Computed values

SiO2 (space group C2/m), H substituting for O (site 4 of 8), 1 in 24
functional: optB88-vdW
net spin moment of the cell: 1 μB
largest spin moment on one atom: 0.311 μB

Mg6CoNiO8 (space group P4/mmm, #123), neutral Va_Mg (site 3 of 3), 32-atom host supercell
functional: DFT (r2SCAN)
remark: doubtful: the moment doesn't fit the electron count, so bands are partly filled on this k-mesh
net spin moment of the cell: 11.42 μB
largest spin moment on one atom: 2.998 μB

AgCuCdSiS4 (space group I-4, #82), Sb_Cd, 1 out of 4
functional: hybrid DFT (HSE06)
remark: doubtful
net spin moment of the cell: 0.500 μB
largest spin moment on one atom: 0.227 μB

In7NiSe8 (space group P3m1, #156), dopants close together
functional: optPBE-vdW
remark: doubtful: the moment doesn't fit the electron count, so bands are partly filled on this k-mesh
net spin moment of the cell: 3.763 μB
largest spin moment on one atom: 1.113 μB

CsLiFeS2 (space group Cmme)
functional: hybrid DFT (HSE06)
net spin moment of the cell: 24 μB
largest spin moment on one atom: 3.516 μB

ordered In0.75Ga0.25As (space group P3m1, #156), Ge_Ga, 1 out of 4
functional: DFT (r2SCAN)
remark: doubtful: the moment doesn't fit the electron count, so bands are partly filled on this k-mesh
net spin moment of the cell: 0.667 μB
largest spin moment on one atom: 0.113 μB

BaMn2PAs (space group I4mm, #107), Te_As, 1 out of 5
functional: HSEsol
net spin moment of the cell: 48.28 μB
largest spin moment on one atom: 4.373 μB

zircon-type HfSiO4, Re_Hf, 1 out of 8
functional: DFT (LDA)
net spin moment of the cell: 1 μB
largest spin moment on one atom: 0.719 μB

MgZnSiO4 (space group Pmc21), neutral Si vacancy, 28-atom cell
functional: DFT (PBEsol)
remark: doubtful: the cell isn't fully relaxed
net spin moment of the cell: 2 μB
largest spin moment on one atom: 0.451 μB

PbVO3Cl (space group Pnma), neutral O vacancy (2-fold site), 48-atom cell
functional: DFT (PBEsol)
net spin moment of the cell: 2 μB
largest spin moment on one atom: 0.322 μB

Mg3Zn4S2Se5 (space group R3m, #160), Sb_S (next to 4 Zn), 1 out of 6
functional: r2SCAN+rVV10
net spin moment of the cell: 1 μB
largest spin moment on one atom: 0.268 μB

FeGa3 (space group P4_2/mnm, #136), S_Ga (3-fold site), 1 out of 24
functional: r2SCAN+rVV10
remark: doubtful
net spin moment of the cell: 1 μB
largest spin moment on one atom: 0.868 μB